Calculated properties

r2SCAN predicts that Sc2Mg2PtAuZn2 [P-4m2, tetragonal] has an electrons per atom (filled shells, Zn 3d) of 10 and a band centre from the Fermi level (filled shells, Zn 3d) of -7.52 eV.

r2SCAN gives Ca3Mg9Rh2 [Immm] a width of hyperbolic range of 0.00 eV and a mean interband ε2 from 800 to 2500 nm of 41.

r2SCAN gives SrCaPd2 [P4/mmm] an interband ε2 (0.5 eV) of 37, an interband ε2 (0.75 eV) of 35, an interband ε2 (1 eV) of 40, an interband ε2 (1.25 eV) of 36, an interband ε2 (1.5 eV) of 23 and an interband ε2 (2 eV) of 9.8.

r2SCAN gives Ti4IrC2 [Cmcm, orthorhombic] a reflectance (450 nm) of 49 %, a reflectance (550 nm) of 49 %, a reflectance (633 nm) of 52 % and a reflectance (650 nm) of 53 %.

r2SCAN shifted to the HSE06 gap predicts that TlLa2ScO6 [P21/c] has a refractive index at 589 nm (perpendicular to the ab plane) of 2.13, a refractive index at 589 nm (along b) of 2.18 and a refractive index at 589 nm (along a) of 2.18.

r2SCAN+rVV10 predicts that C4H10N10O8P2Zn3 [C2/c, monoclinic] has an electron effective mass of 0.82 m_e.

r2SCAN gives Ca3AlP3 [Cmce, orthorhombic] an electron effective mass of 0.63 m_e.

r2SCAN+rVV10 gives C8H4ClN2OTl [P2_1/c, monoclinic] a volume of 12 Å³/atom.

r2SCAN predicts that YMnSiN [P4/nmm, tetragonal] has a mean Bader basin volume (Y) of 13.7 Å³, a mean Bader basin volume (Mn) of 12.6 Å³, a mean Bader basin volume (Si) of 14.5 Å³ and a mean Bader basin volume (N) of 16.1 Å³.

r2SCAN predicts that Ag7Au2In2Sn [Imm2] has a states at Fermi level with spin-orbit coupling of 0.25 per eV per atom.

r2SCAN predicts that the 121Sb Mössbauer spectrum of NiSb2 [Pnnm] has an isomer shift against InSb (Sb) of -0.91 mm/s, a quadrupole coupling (Sb) of -4.81 mm/s, a field gradient Vzz (Sb) of 11.0 ×10²¹ V/m² and a field gradient's asymmetry (Sb) of 0.05.

r2SCAN predicts that BaPtZn2 [R3m, rhombohedral] has a width of hyperbolic range of 0.00 eV and a mean interband ε2 from 800 to 2500 nm of 31.

r2SCAN predicts that PdAu2Zn3 [P4/mmm, tetragonal] has a plasma frequency of 8.35 eV, a rms Fermi velocity of 12.2 ×10⁵ m/s, a resistivity times mean free path of 8.81 ×10⁻¹⁶ Ω m², a lowest plasma frequency of 7.69 eV, a highest plasma frequency of 8.66 eV and a resistivity times mean free path along best axis of 8.12 ×10⁻¹⁶ Ω m².

r2SCAN gives FeRh3Pt12 [P4/mmm] a formation energy of -0.1 eV/atom.

r2SCAN predicts that Y2Ir3CuAl4 [P-4m2, tetragonal] has a mean Bader basin volume (Y) of 15.2 Å³, a mean Bader basin volume (Ir) of 33.4 Å³, a mean Bader basin volume (Cu) of 17.7 Å³ and a mean Bader basin volume (Al) of 7.0 Å³.

r2SCAN gives MgGa4 [Imma, orthorhombic] a states at the Fermi level of 0.37 per eV per atom.